K2TlAgH4 (No. 44) was studied in HSE06, where its mean distance from K to its 3 nearest neighbours equals 2.903 Å.